[r2SCAN on HSE06 geometries] monoclinic ZrO₂ (P2₁/c), vacancy-vacancy pair (V_O–V_O), charge -1, spin 1/2, on the O site with 4 Zr at a mean 2.21 Å and the O site with 4 Zr at a mean 2.21 Å, about Ci symmetry, nucleus: Zr with 7 O at 2.03 to 2.29 Å, 3.93 Å from the atom with the most spin, mean of 2 alike (remark: hardly checked against measurements for such a metal; the orbital term is left out, and may be large; the isotropic part lacks core polarization; in a test radical the isotropic part was over 25% off the all-electron value): ⁹¹Zr anisotropic hyperfine coupling constant b (A∥ = a + 2b) = -0.17 MHz